1. Mo4AlRuN2 [P-6m2], uniaxial strain ∥ [11-20]: -0.5%: MS1 density of states within about 0.2 eV of the Fermi level 0.611 states/eV per atom
2. TaS2 [R-3m], -1% uniaxial strain along [0001]: DFT (LDA) density of states within about 0.2 eV of the Fermi level 0.542 states/eV per atom
3. NbAu [P4/mmm], +1% isotropic strain within the (001) plane: optB88-vdW density of states within about 0.2 eV of the Fermi level 0.844 states/eV per atom, mean Fermi velocity 5.227 10⁵ m/s, energy relative to the unstrained cell 1.159 meV/atom, mean in-plane stress, positive in tension 1.258 GPa
4. A15 V3Pd [Pm-3n], +3.6% shear strain between [110] and [001]: DFT (PBEsol) density of states within about 0.2 eV of the Fermi level 1.581 states/eV per atom, energy relative to the unstrained cell 3.448 meV/atom, shear stress 2.389 GPa
5. LuNi4Ga2Al [R-3m], +1% biaxial strain in the (10-10) plane, other dimensions held: DFT (r2SCAN) density of states within about 0.2 eV of the Fermi level 0.447 states/eV per atom, energy relative to the unstrained cell 2.401 meV/atom, mean in-plane stress, positive in tension 2.738 GPa
6. HfNiGa [P-62m], +3% (0001) biaxial strain, out-of-plane dimension fixed: MVS density of states within about 0.2 eV of the Fermi level 0.280 states/eV per atom
7. Al2TaC2 [C2/c]: DFT (r2SCAN) density of states within about 0.2 eV of the Fermi level 0.231 states/eV per atom, shear modulus (Hill average) 81.41 GPa, Young's modulus (Hill average) 212.4 GPa, Poisson's ratio (Hill average) 0.304, longitudinal speed of sound in a polycrystal 6.285 km/s, transverse speed of sound in a polycrystal 3.333 km/s
8. NbSn2S2Se4 [P3m1], +2.4% biaxial strain in the (0001) plane, other dimensions held: MS2 density of states within about 0.2 eV of the Fermi level 0.636 states/eV per atom